| crystal | symmetry | case | theory | remark | result |
|---|---|---|---|---|---|
| LaY | P4/mmm | - | DFT-LDA | - | DOS within ~0.4 eV of EF 1.398 states/eV per atom |
| N6RuTa3V2 | P-6 | - | DFT-LDA | - | DOS within ~0.4 eV of EF 0.505 states/eV per atom |
| V4W | P-1 | - | r2SCAN+SOC | - | DOS within ~0.4 eV of EF 1.326 states/eV per atom |
| Zr2Ta2SiGe | Imma | - | DFT (r2SCAN) | - | DOS within ~0.4 eV of EF 0.386 states/eV per atom |
| AlSnTa | Imma | - | DFT-LDA | - | DOS within ~0.4 eV of EF 0.457 states/eV per atom |
| NbTa4V2 | Cmmm | - | DFT (PBEsol) | - | DOS within ~0.4 eV of EF 0.986 states/eV per atom; arithmetic mean of the Voigt and Reuss shear moduli 64.01 GPa; Hill-averaged Young's modulus 173.6 GPa; max. Γ phonon freq. (computed cell) 332.8 cm^-1; E_mix (ref. Ta4V3 and Ta4Nb3, both P6/mmm) -1.924 meV/atom; Poisson's ratio (Voigt–Reuss–Hill average) 0.356 |
| Ag4Au3Bi4Cu | I-42m | in the Ag4CuAu3Sb4 lattice | PBEsol+D3 | - | DOS within ~0.4 eV of EF 0.299 states/eV per atom |
| OS8W3 | Cmmm | at a pressure of 8 GPa | GFN1-xTB (tight binding) | - | DOS within ~0.4 eV of EF 0.404 states/eV per atom |
| As5Mo6P | P-62m | - | DFT (PBEsol) | - | DOS within ~0.4 eV of EF 0.450 states/eV per atom |
| Hf2S2Se3TeV | Cm | - | DFT-LDA | - | DOS within ~0.4 eV of EF 0.495 states/eV per atom; near-EF spin polarization 26.81 %; largest atomic spin magnetic moment 1.136 μB |
| La4Pb3GeO4 | I4mm | - | GAM | doubtful | DOS within ~0.4 eV of EF 0.403 states/eV per atom |
| Al3NPSb | Cm | - | DFT (PBEsol) | doubtful: it relaxed to a cell whose proportions differ from the given one's by over 8% | DOS within ~0.4 eV of EF 0.191 states/eV per atom |